Computed values

Crystal & Space group & Method & Remark & Theoretical band gap [eV] & measured \\
\hline
monoclinic copper nickel oxide (CuNiO₂) & C2/m, no. 12 & HSE03 & doubtful: it relaxed to a cell whose proportions differ from the given one's by over 8% & 0.63 & CuNiO2 (phase not stated): band gap = 2.4 eV (sol-gel film, grain size 115 nm) \\
tetragonal magnesium ruthenium nickel carbide (MgRuNi₂C) & P4/mmm, no. 123 & hybrid DFT (HSE06) & - & 0.00 & - \\